We ran r2SCAN+rVV10, harmonic on RhTe2 (Pa-3) (element: Te) and found that its root-mean-square displacement of Te along one axis at 298 K by r2SCAN with dispersion forces is 0.078 Å.

We ran r2SCAN+rVV10, harmonic on RhKTe2 (#164) (element: Te) and found that its root-mean-square displacement of Te along one axis at 298 K by r2SCAN with dispersion forces is 0.082 Å.

When Rh3Te4 (#12) (element: Te) is calculated with r2SCAN+rVV10, harmonic, the root-mean-square displacement of Te along one axis at 298 K by r2SCAN with dispersion forces is 0.078 Å.